Task: estimate the rVV10 result for a two-dimensional crystal of MnCoO4 (C2/m) (1-layer).
Answer: net magnetic moment 0.64 μB/atom

Task: estimate the DFT (LDA) result for the (110) surface plane of Hf2MnIr (P4/mmm) (slab thickness = 11.2 Å).
Answer: net magnetic moment 0.29 μB/atom

Task: estimate the DFT-PBEsol result for NiAlO4 (Pmmm).
Answer: net magnetic moment 0.21 μB/atom

Task: estimate the TASK result for CsAgRuBr6 (P312).
Answer: net magnetic moment 0.22 μB/atom

Task: estimate the DFT-PBEsol result for MnRu2Al5 (I4/mmm).
Answer: net magnetic moment 0.20 μB/atom

Task: estimate the DFT-HSE06 result for the (110) surface plane of Cs2RbFeF6 (Fm-3m) (slab thickness = 6.5 Å).
Answer: net magnetic moment 0.50 μB/atom

Task: estimate the HISS result for Sr2Mn2SnO8 (C2/m).
Answer: net magnetic moment 0.46 μB/atom

Task: estimate the DFT-PBEsol result for the (11-20) surface plane of Mn2Fe5Co (R3m) (slab thickness = 3.6 Å) (remark: doubtful).
Answer: net magnetic moment 1.89 μB/atom

Task: estimate the DFT-HSE06 result for a slab model of the (101) surface of Mn2Co4Ga2C (thickness ≈ 8 Å, indices referred to the ordered cell, Ni substituted for the outermost Co).
Answer: net magnetic moment 1.11 μB/atom

Task: estimate the DFT-PBEsol result for the (11-20) surface plane of TlNiGaF6 (P312) (slab thickness = 5.2 Å).
Answer: net magnetic moment 0.22 μB/atom

Task: estimate the DFT-PBEsol result for Fe5NiAl6 (Cmmm).
Answer: net magnetic moment 0.20 μB/atom

Task: estimate the BEEF-vdW result for a slab model of the (10-10) surface of Mg2Eu (approx. thickness 11 Å, Ca instead of the outermost Eu).
Answer: net magnetic moment 1.23 μB/atom